Calculated properties

## aqueous cleavage of the Si-H bond of Si-H on the dimer of a nine-atom cage cut from Si(100) and capped with H (a cluster model of silicon) by NH2O⁻, 3 additional explicit H₂O, etchant at 1 mol L⁻¹, associative reaction path
ωB97M-V/SMD//B3LYP-D4 results
remark: this method missed its lab check; the change with temperature is unreliable
ΔG‡ at 80 °C (maximum rise in G from the reactants or any prior minimum): 84.1 kJ mol⁻¹
base-10 logarithm of the per-bond Eyring rate in s⁻¹ at 80 °C and an etchant concentration of 1 mol L⁻¹: 0.4

## HF2⁻-induced Si–H bond rupture in Si(SiH3)3-H (a molecular model of silicon) in aqueous media, 6 additional explicit H₂O, etchant at 1 mol L⁻¹, associative reaction path
ωB97M-V/SMD//B3LYP-D4 results
remark: this method missed its lab check; the change with temperature is unreliable
ΔG‡ at 80 °C (maximum rise in G from the reactants or any prior minimum): 112.8 kJ mol⁻¹
base-10 logarithm of the per-bond Eyring rate in s⁻¹ at 80 °C and an etchant concentration of 1 mol L⁻¹: -3.8